Simulation summary

## MoNi5 (No. 216), Pb dopant on a Mo site (Pb_Mo), 1 in every 4 substituted
WC results
density of states within about 0.4 eV of the Fermi level: 1.144 states/eV per atom

## InLa2Zn2 (No. 127), neutral missing In atom (v_In), cell size N_atoms = 30
r2SCAN results
mean outward shift of the defect site's first shell of neighbours: 0.074 Å
largest shift of a host atom: 0.079 Å

## V3Mo (Cmcm), (110) surface, 9.8 Å film
r²SCAN+D3(BJ)-ATM results
calculated band gap: 0.00 eV

## Ta2Mo5 (R-3m), (10-11) surface, 11.4 Å film
PBEsol results
work function: 3.97 eV

## PoTi (No. 194), (10-10)-oriented surface, film 12.9 angstroms in thickness
LDA results
density of states within about 0.2 eV of the Fermi level: 1.175 states/eV per atom

## ordered Ge2Sn1.5Si1.5C3 (No. 8)
HSE06 results
density of states within about 0.4 eV of the Fermi level: 0.042 states/eV per atom

## scrutinyite (O2Pb), H dopant on an O site (H_O), 1 in every 16 substituted
HSE06 results
calculated widest gap near the Fermi level: 1.016 eV
calculated gap between filled and empty levels: 0.000 eV
experiment: undoped O2Pb (β, P42/mnm): optical gap = 1.7 eV

## ordered LiBa0.5Sr0.5Sb (No. 164), (11-20)-oriented surface, film 12.1 angstroms in thickness
PBEsol results
ionization potential: 3.59 eV

## BGaSb2 (No. 160)
PBEsol results
density of states within about 0.4 eV of the Fermi level: 0.112 states/eV per atom

## CsCr5S8 (C2/m), Cl substituting for S (site 1 of 4), 6.25% Cl
r²SCAN+rVV10 results
remark: not the ground state
net spin moment of the cell: 31 μB
largest spin moment on one atom: 3.066 μB

## Rh2O3 (Pbcn)
HSE12 results
calculated band gap: 3.20 eV
experiment: Rh2O3 (Rh2O3-I, corundum, R-3c): optical gap = 1.22 eV (indirect, weak transition near 830 nm, reflectance)

## Co8W (No. 139)
PBEsol results
lattice constant a: 7.446 Å
lattice constant c: 3.497 Å
density: 11.22 g/cm³
mean distance to the nearest neighbour: 2.426 Å
shortest distance between two atoms: 2.415 Å

## Al4Fe2Sc (No. 139), neutral Sc antisite on the Al site (Sc_Al), 28-site supercell, all Δμ = 0 relative to the elemental phases
MACE-MPA-0 (machine-learned potential) results
formation energy: 1.07 eV

## ordered Mg0.6Zn0.4 (No. 71)
PBEsol results
volume: 18.9 Å³/atom

## CoIrZnZr (No. 216), (110)-oriented surface, film 4.3 angstroms in thickness
HSE06 results
calculated band gap: 0.00 eV

## AlNbO6Ti (No. 9), Cd dopant on an Al site (Cd_Al), 1 in every 4 substituted
r2SCAN results
net spin moment of the cell: 1 μB
largest spin moment on one atom: 0.697 μB

## FeIrTi2 (No. 123)
PBEsol results
remark: without LO-TO splitting
highest zone-center phonon: 358 cm-1

## As6BGa5 (No. 1), S dopant on an As site (S_As) (site 5 of 6), 1 in every 24 substituted
HSE06 results
calculated widest gap near the Fermi level: 0.927 eV
calculated gap between filled and empty levels: 0.000 eV

## Ag2SSeTe (No. 8)
HSE06 results
density of states within about 0.4 eV of the Fermi level: 0.328 states/eV per atom

## Al4Ga2InP7 (No. 44), neutral missing P atom (v_P) (site 6 of 7), 28-site supercell, all Δμ = 0 relative to the elemental phases
N12 results
remark: doubtful: it includes the strain energy of another functional's geometry
formation energy: 3.43 eV

## C2Fe2La (No. 70), (010)-oriented surface, film 4.3 angstroms in thickness
r2SCAN results
work function: 2.92 eV

## BCa2FN2 (No. 62), (001)-oriented surface, film 9.9 angstroms in thickness
HSE06 results
ionization potential: 5.14 eV

## Nb6VPt (I4/mmm), (100) surface, 9.1 Å film
HSE06 results
work function: 4.46 eV

## Y2CS (P63/mmc)
HSE06 results
lattice constant a: 3.700 Å
lattice constant c: 12.87 Å
density: 4.829 g/cm³
mean distance to the nearest neighbour: 2.601 Å
shortest distance between two atoms: 2.518 Å